DFT results

crystal  system  theory  remark  result
a-InGaO (In:Ga = 2:1)  O atom (neighbours In at 2.08 Å (which has 6 O), In at 2.12 Å (6 O), In at 2.19 Å (6 O)), undefected host, quenched structure no. 8, broadening width 1 eV, energies corrected to reproduce the experimental peak in ZnO  r²SCAN with half a core hole  not checked against measurements; a learned potential made the glass  peak cross-section of the O K-edge absorption (1st of 3 peaks) 1.15 Mb; peak cross-section of the O K-edge absorption (2nd of 3 peaks) 0.97 Mb; peak cross-section of the O K-edge absorption (3rd of 3 peaks) 0.46 Mb
bare (0001)-oriented ruthenium surface  N atom (in C8H24N4Ta; bonded to 2 C and Ta, and to Ru of the surface; N-C 1.46 Å, N-Ta 2.32 Å, N-surface Ru 2.15 Å) of reacted Ta(NMe2)5 (split into C8H24N4Ta (on Ru) and C2H6N (on Ru)), adsorbed at a surface density of 0.99 × 10¹⁴ per cm²  r²SCAN ΔSCF on r²SCAN+rVV10 geometries  not checked against measurements; other products may be lower  core-level N 1s binding-energy shift (relative to N bonded to 2 C and Ta in gaseous Ta(NMe2)5, a mean over 5 such atoms, after adding the adsorbate-free surface's work function) 0.68 eV; initial-state part of the N 1s shift (relative to N bonded to 2 C and Ta in gaseous Ta(NMe2)5, a mean over 5 such atoms, after adding the adsorbate-free surface's work function) 2.88 eV; final-state (screening) part of the N 1s shift (relative to N bonded to 2 C and Ta in gaseous Ta(NMe2)5, a mean over 5 such atoms, after adding the adsorbate-free surface's work function) -2.20 eV
MnCl2(10-14) slab  reaction Mn(PF3)* + PF3(g) → Mn(PF3)2* at a top Mn atom (originally bonded to 5 Cl), 1.58 nm^2 surface supercell  rev-vdW-DF2//r²SCAN+rVV10  not checked against measurements; a state may be metastable  reaction energy of the ligand's uptake 0.40 eV
a-GaZnO (Ga:Zn = 1:1)  nearest metal to an H on metal at an O vacancy holding one H (charge -1; with two electrons trapped on metals)  DFT (r2SCAN)  such values missed their lab check; a learned potential made the glass; some sites may ionize in a larger cell; some sites aren't minima in HSE06; some sites include a lasting rearrangement of the glass  size of the quadrupole coupling C_Q of ⁶⁷Zn (mean over 11 sites where that is Zn) 26.5 MHz; size of the quadrupole coupling C_Q of ⁶⁷Zn (lowest of 11 sites where that is Zn) 16.4 MHz; size of the quadrupole coupling C_Q of ⁶⁷Zn (highest of 11 sites where that is Zn) 41.3 MHz; scatter (1σ) of the size of the quadrupole coupling C_Q of ⁶⁷Zn (over 11 sites where that is Zn) 7.1 MHz
W_Hf near the amorphous HfO2/WS2 monolayer heterointerface  at a depth of 5.7 Å in amorphous HfO2 from interface 1, 6-fold coordinated by O  HSE06+D3(BJ)  one site in one model; this method missed its lab check  transition level above valence band of monolayer WS2 (+2/+1) 1.62 eV; transition level below conduction band of monolayer WS2 (+2/+1) 0.45 eV; transition level above valence band of amorphous HfO2 (+2/+1) 2.92 eV; transition level below conduction band of amorphous HfO2 (+2/+1) 2.64 eV
H2O* dissociation to OH* + H* on Br/Mo(321) with 7.2 Br atoms/nm²  cell cross-section 1.11 nm^2  rev-vdW-DF2  not checked against measurements  reaction energy (each species adsorbed separately) -1.24 eV
zircon-type ZrSiO4  (Va_O–Va_O) defect complex, charge -1, spin 1/2, about C2 symmetry, nucleus: Zr with 6 O at 2.23 to 2.32 Å, with the most spin  r²SCAN on HSE06 geometries  hardly checked against measurements for such a metal; this charge is never the stable one; the orbital term is left out, and may be large; the isotropic part lacks core polarization; in a test radical the isotropic part was over 25% off the all-electron value  axial ⁹¹Zr hyperfine coupling b (A∥ = a + 2b) 19.7 MHz
amorphous In-Ga-Zn-O (In:Ga:Zn = 1:3:6)  Zn atom (neighbours O at 1.98, 2.02 and 2.03 Å; H at 1.69 Å; nearest metal Zn at 2.86 Å; 1.69 Å from the defect) at an O vacancy holding one H (charge -1; as H on metal; the missing O was bonded to 1 Ga and 3 Zn; nearest metals Zn at 1.5 Å, Ga at 1.7 Å, Zn at 2.0 Å, Zn at 2.3 Å and Ga at 3.5 Å)  HSE06 ΔSCF on r²SCAN geometries  not checked against measurements; a learned potential made the glass; metals trap two of the electrons, and in HSE06 such forms are almost never as stable as charge +1; without the cell's charged background, about 0.2 eV higher per unit of positive charge  core-level Zn 2p binding-energy shift (relative to its element's mean in the defect-free film) 0.40 eV
monoclinic ZrO2(-111), initially bare, with O replaced by 2 Cl at 3.0 per nm²  recoil ejection of ZrCl from the surface, single trajectory, E_recoil = 21.91 eV, ZrCl with its bridging ligands kicked collectively along the outward normal, 4 Zr–O + 1 Zr–Cl + 1 Cl–Zr bonds to the surface, Zr depth 2.35 Å below the top atom, cell area 1.33 nm², 0 K  r²SCAN molecular dynamics  -  gain in potential energy (at 89.89 fs) 12.48 eV; gain in potential energy (at 112.39 fs) 13.07 eV; gain in potential energy (at 136.26 fs) 13.87 eV; gain in potential energy (at 173.95 fs) 16.53 eV; gain in potential energy (at 224.61 fs) 16.28 eV; gain in potential energy (at 302.43 fs) 15.34 eV
GaN (gallium nitride)  (As_N–Mn_Ga) defect complex, charge -1, spin 5/2, about C3v symmetry, nucleus: Ga with 4 N at 1.90 to 1.99 Å, 2.84 Å from the atom with the most spin, mean of 3 alike  r²SCAN on HSE06 geometries  the isotropic part lacks core polarization; in a test radical the isotropic part was over 25% off the all-electron value  isotropic ⁶⁹Ga hyperfine coupling a 1.72 MHz; axial ⁶⁹Ga hyperfine coupling b (A∥ = a + 2b) -0.51 MHz
N_O defect near the interface between amorphous Al2O3 and the amorphous InGaZnO4 beneath it  at a depth of 5.2 Å in amorphous Al2O3 from interface 2, 3-fold coordinated by Al  HISS  one site in one model; a metastable level in HSE06; includes a wider rearrangement of the stack; not converged with the cell's size; an unsure charge correction; the same calculation in HSE06 missed its lab check  transition level above valence band of amorphous InGaZnO4 (+3/+2) 2.23 eV
hydroxylated monoclinic HfO2(001), with 7.6 bridging OH per nm²  C atom (bonded to H and 2 C; one of 5 alike) of intact adsorbed aniline, coverage 0.95 per nm²  HSE06 ΔSCF on r²SCAN+rVV10 geometries  its lab check passed, but had no case like this  core-level C 1s binding energy (from the vacuum level of the adsorbate-free surface, calibrated to one measured line) 289.95 eV